Calculated properties

| crystal | space group | system | method | remark | quadrupole coupling eQVzz/h of ⁶⁹Ga [MHz] | net spin on the atom (in its Voronoi cell) [electrons] |
|---|---|---|---|---|---|---|
| wurtzite gallium mononitride | P6<sub>3</sub>mc, No. 186 | nearest-neighbor B<sub>Ga</sub>–V<sub>Ga</sub> pair, charge 0, spin 3/2, about C1 symmetry, nucleus: Ga with 4 N at 1.92 to 2.00 Å, 2.0 Å from the atom with the most spin | DD-PBE0 on HSE06 geometries | - | 14.1 | -0.003 |
| monoclinic gallium sesquioxide | - | point defect As<sub>O</sub>, charge 0, spin 1/2, on the O site with 3 Ga at a mean 1.91 Å, about Cs symmetry, nucleus: Ga with 6 O at 1.94 to 2.09 Å, 4.46 Å from the atom with the most spin, mean of 2 alike | PBEsol on HSE06 geometries | this charge is never the stable one | 10.9 | 0.005 |